{"compound": "Ga dangling bond (backed by three N) with the Ga replaced by Ge, near the interface of SiO₂ on the polar faces of GaN", "system": "0.6 Å into the GaN from interface 1, the Ga face, (0001), of GaN against SiO2", "method": "HSE06", "remark": "one site in one model; shallow levels aren't counted; the defect moves or rebonds away from this site", "equilibrium charge state with E_F = E_VBM of GaN [e]": 2, "charge state with the lowest formation energy for E_F at the CBM of GaN [e]": 0.00}